When the reaction CHCHCHC* → CCHCHC* + H* on Ir(111) is calculated with harmonic transition-state theory on rev-vdW-DF2 (remark: this method missed its lab check on barriers), the log10(k1/s⁻¹), forward step, T = 200 °C is 11.0, the log10(k1/s⁻¹), forward step, T = 300 °C is 11.4, the log10(k1/s⁻¹), forward step, T = 400 °C is 11.7 and the log10(k_rev/s⁻¹) at 300 °C, per site at unit coverages is 7.8.